We ran DFT-r2SCAN on substitutional Bi on the Ta site in amorphous Ta₂N (unweighted average over sites) (remark: not checked against measurements; a learned potential made the glass) and found that its E_sub with μ_Bi and μ_Ta set to the bulk elements is 3.36 eV.
When the Al-terminated (001) surface of θ-CuAl₂ with one first-layer Al atom replaced by W is calculated with rev-vdW-DF2 (remark: this method missed its lab check on pure metals), the substitution energy of W for Al relative to bulk W and bulk Al is 1.96 eV and the segregation energy relative to the equivalent site 4.7 Å below the surface (negative if this site is favored) is 0.72 eV.
We ran BEEF-vdW on rescaled rev-vdW-DF2 geometries on Al-terminated RuAl(100) with one Al atom in the surface plane replaced by C (optimized geometry has C off its nominal site) (remark: the same calculation in rev-vdW-DF2 missed its lab check on pure metals) and found that its formation energy of substitutional C at the Al site with respect to CH₄(g) − 2 H₂(g) and Al(s) is 2.89 eV and its segregation energy relative to the equivalent site 5.8 Å below the surface (negative if this site is favored) is -2.11 eV.
We ran RPBE on rescaled rev-vdW-DF2 geometries on Si-terminated hexagonal MoSi₂(10-11) with one Mo atom 1.7 Å below the surface replaced by B (optimized geometry has B off its nominal site) (remark: the same calculation in rev-vdW-DF2 missed its lab check on pure metals) and found that its substitutional impurity formation energy (μ_B set by gaseous BH₃ minus 3/2 H₂, μ_Mo by bulk solid Mo) is 1.80 eV.
When Cu replacing one Ni atom at a depth of 3.8 Å in Ni-terminated δ-Ni₂Si(100) (b < a < c setting) is calculated with r2SCAN+rVV10 on rescaled rev-vdW-DF2 geometries (remark: the same calculation in rev-vdW-DF2 missed its lab check on pure metals; the clean slab may be magnetic), the E_f(Cu_Ni) vs. solid Cu and FM bulk Ni is 0.82 eV.
When P-doped stepped Ru(10-15) (one dopant atom on the Ru site 2.3 Å below the surface) is calculated with BEEF-vdW on rescaled rev-vdW-DF2 geometries (remark: the same calculation in rev-vdW-DF2 missed its lab check on pure metals), the substitutional impurity formation energy (μ_P set by gaseous PH₃ minus 3/2 H₂, μ_Ru by bulk solid Ru) is -0.28 eV and the segregation energy relative to the equivalent site 3.9 Å below the surface (negative if this site is favored) is -0.59 eV.
We ran BEEF-vdW on rescaled rev-vdW-DF2 geometries on Ni in place of one Cu atom in the top plane of the Cu(100) surface (remark: the same calculation in rev-vdW-DF2 missed its lab check on pure metals; run without spin, though it may be magnetic) and found that its substitutional incorporation energy of Ni from its ferromagnetic elemental solid, with the displaced Cu placed in solid Cu is 0.35 eV and its segregation energy relative to the equivalent site 5.4 Å below the surface (negative if this site is favored) is 0.37 eV.
When Ni/Si-terminated NiSi(010) with one Si atom 1.6 Å below the surface replaced by Ge (b < a < c setting) is calculated with rev-vdW-DF2 (remark: this method missed its lab check on pure metals), the substitution energy of Ge for Si relative to bulk Ge and bulk Si is 0.55 eV and the segregation energy relative to the equivalent site 5.0 Å below the surface (negative if this site is favored) is 0.07 eV.
When substitutional P on one Si site 2.5 Å below the Si-terminated (112) surface of tetragonal WSi₂ is calculated with rev-vdW-DF2 (remark: this method missed its lab check on pure metals), the substitutional impurity formation energy (μ_P set by gaseous PH₃ minus 3/2 H₂, μ_Si by bulk solid Si) is -0.32 eV and the segregation energy relative to the equivalent site 4.4 Å below the surface (negative if this site is favored) is -0.03 eV.
We ran RPBE on rescaled rev-vdW-DF2 geometries on a single Mo_Si defect 4.2 Å beneath the Si-terminated TaSi₂(10-12) surface (remark: the same calculation in rev-vdW-DF2 missed its lab check on pure metals) and found that its substitution energy of Mo for Si relative to bulk Mo and bulk Si is 2.04 eV.
When S substituting for one Mo atom at a depth of 3.0 Å in Mo(100) is calculated with BEEF-vdW on rescaled rev-vdW-DF2 geometries (remark: the same calculation in rev-vdW-DF2 missed its lab check on pure metals), the S-for-Mo substitutional energy with μ(S) = E(H₂S, gas) − E(H₂, gas) and μ(Mo) = E(solid Mo) per atom is 1.07 eV and the segregation energy relative to the equivalent site 4.6 Å below the surface (negative if this site is favored) is -0.76 eV.
We ran rev-vdW-DF2 on P in place of one Al atom in the top plane of the Al/Rh-terminated RhAl(110) surface (remark: this method missed its lab check on pure metals) and found that its substitutional impurity formation energy (μ_P set by gaseous PH₃ minus 3/2 H₂, μ_Al by bulk solid Al) is 0.32 eV and its segregation energy relative to the equivalent site 4.3 Å below the surface (negative if this site is favored) is -1.44 eV.